Computed values

At the r²SCAN+rVV10//rev-vdW-DF2 level, CH4* on the Mo/N-terminated β-Mo2N(001) surface (remark: the same calculation in rev-vdW-DF2 missed its lab check on binding energies) shows a harmonic free energy of adsorption at 10 Pa (200 °C) of 0.59 eV, a harmonic free energy of adsorption at 10 Pa (300 °C) of 0.77 eV and a harmonic free energy of adsorption at 10 Pa (400 °C) of 0.94 eV. According to rev-vdW-DF2, cyclo-CH(SiCl3)CHCHCHCH adsorbed on the Ni/Si-terminated NiSi(111) surface (remark: this method missed its lab check on binding energies) has a harmonic free energy of adsorption at 10 Pa (200 °C) of -0.40 eV, a harmonic free energy of adsorption at 10 Pa (300 °C) of -0.08 eV and a harmonic free energy of adsorption at 10 Pa (400 °C) of 0.24 eV. At the rev-vdW-DF2 level, surface-bound MoOI on (10-11)-oriented hexagonal MoSi2 with silicon termination (remark: this method missed its lab check on binding energies) shows a harmonic free energy of adsorption at 10 Pa (200 °C) of -4.16 eV, a harmonic free energy of adsorption at 10 Pa (300 °C) of -3.85 eV and a harmonic free energy of adsorption at 10 Pa (400 °C) of -3.54 eV. According to RPBE//rev-vdW-DF2, cyclo[C(CHCH3)CHCHCHCH] adsorbed on Ir(111) (remark: the same calculation in rev-vdW-DF2 missed its lab check on binding energies) has a harmonic free energy of adsorption at 10 Pa (200 °C) of -0.14 eV, a harmonic free energy of adsorption at 10 Pa (300 °C) of 0.18 eV and a harmonic free energy of adsorption at 10 Pa (400 °C) of 0.49 eV. At the rev-vdW-DF2 level, NiCl2 surface species on a NiSi2(111) slab with silicon termination (remark: this method missed its lab check on binding energies) shows a harmonic free energy of adsorption at 10 Pa (200 °C) of -1.93 eV, a harmonic free energy of adsorption at 10 Pa (300 °C) of -1.68 eV and a harmonic free energy of adsorption at 10 Pa (400 °C) of -1.43 eV. At the r²SCAN+rVV10//rev-vdW-DF2 level, AlCpCl2 adsorbed on Al-terminated Al3Ta(110) (remark: the same calculation in rev-vdW-DF2 missed its lab check on binding energies) shows a harmonic free energy of adsorption at 10 Pa (200 °C) of -1.08 eV, a harmonic free energy of adsorption at 10 Pa (300 °C) of -0.80 eV and a harmonic free energy of adsorption at 10 Pa (400 °C) of -0.53 eV. According to rev-vdW-DF2, SiF4_ads on molybdenum (321) (remark: this method missed its lab check on binding energies) has a harmonic free energy of adsorption at 10 Pa (200 °C) of 0.79 eV, a harmonic free energy of adsorption at 10 Pa (300 °C) of 1.00 eV and a harmonic free energy of adsorption at 10 Pa (400 °C) of 1.21 eV. According to r²SCAN+rVV10//rev-vdW-DF2, Mo(C6H6)2 surface species on a Mo3Si(110) slab with silicon termination (remark: the same calculation in rev-vdW-DF2 missed its lab check on binding energies) has a harmonic free energy of adsorption at 10 Pa (200 °C) of 0.15 eV, a harmonic free energy of adsorption at 10 Pa (300 °C) of 0.40 eV and a harmonic free energy of adsorption at 10 Pa (400 °C) of 0.64 eV. According to rev-vdW-DF2, Ti(CH3)Cl3(ads) on TiN(100) with N/Ti termination (remark: this method missed its lab check on binding energies) has a harmonic free energy of adsorption at 10 Pa (200 °C) of -1.94 eV, a harmonic free energy of adsorption at 10 Pa (300 °C) of -1.63 eV and a harmonic free energy of adsorption at 10 Pa (400 °C) of -1.33 eV. At the r²SCAN+rVV10//rev-vdW-DF2 level, SiF4_ads on ruthenium (0001) (remark: the same calculation in rev-vdW-DF2 missed its lab check on binding energies) shows a harmonic free energy of adsorption at 10 Pa (200 °C) of 0.74 eV, a harmonic free energy of adsorption at 10 Pa (300 °C) of 0.94 eV and a harmonic free energy of adsorption at 10 Pa (400 °C) of 1.15 eV. According to rev-vdW-DF2, surface-bound IrF6 on IrSi (011) in the b < a < c axis setting, Si-terminated (remark: this method missed its lab check on binding energies) has a harmonic free energy of adsorption at 10 Pa (200 °C) of -3.15 eV, a harmonic free energy of adsorption at 10 Pa (300 °C) of -2.91 eV and a harmonic free energy of adsorption at 10 Pa (400 °C) of -2.67 eV. At the r²SCAN+rVV10//rev-vdW-DF2 level, AlH2(N(CH3)2) on CoAl(110), mixed Al/Co termination (remark: the same calculation in rev-vdW-DF2 missed its lab check on binding energies; the slab's lower magnetic state isn't used) shows a harmonic free energy of adsorption at 10 Pa (200 °C) of -2.88 eV, a harmonic free energy of adsorption at 10 Pa (300 °C) of -2.64 eV and a harmonic free energy of adsorption at 10 Pa (400 °C) of -2.40 eV. According to r²SCAN+rVV10//rev-vdW-DF2, NbH3Cp2 adsorbed on Si-terminated NbSi2(10-12) (remark: the same calculation in rev-vdW-DF2 missed its lab check on binding energies) has a harmonic free energy of adsorption at 10 Pa (200 °C) of -0.29 eV, a harmonic free energy of adsorption at 10 Pa (300 °C) of -0.02 eV and a harmonic free energy of adsorption at 10 Pa (400 °C) of 0.26 eV. At the RPBE//rev-vdW-DF2 level, N2 adsorbed on Co/Si-terminated CoSi(100) (remark: the same calculation in rev-vdW-DF2 missed its lab check on binding energies) shows a harmonic free energy of adsorption at 10 Pa (200 °C) of 0.52 eV, a harmonic free energy of adsorption at 10 Pa (300 °C) of 0.74 eV and a harmonic free energy of adsorption at 10 Pa (400 °C) of 0.96 eV. According to r²SCAN+rVV10//rev-vdW-DF2, a cyclo[C(CH2CH3)CH2CH2CH2CH] adsorbate on Ni-terminated Ni2Si(100) in the δ phase (setting with b < a < c) (remark: the same calculation in rev-vdW-DF2 missed its lab check on binding energies) has a harmonic free energy of adsorption at 10 Pa (200 °C) of -0.50 eV, a harmonic free energy of adsorption at 10 Pa (300 °C) of -0.21 eV and a harmonic free energy of adsorption at 10 Pa (400 °C) of 0.08 eV. According to r²SCAN+rVV10//rev-vdW-DF2, BH2N(C(CH3)(NCH3))(CH3) adsorbed on Cu(111) (remark: the same calculation in rev-vdW-DF2 missed its lab check on binding energies) has a harmonic free energy of adsorption at 10 Pa (200 °C) of -0.26 eV, a harmonic free energy of adsorption at 10 Pa (300 °C) of 0.04 eV and a harmonic free energy of adsorption at 10 Pa (400 °C) of 0.34 eV.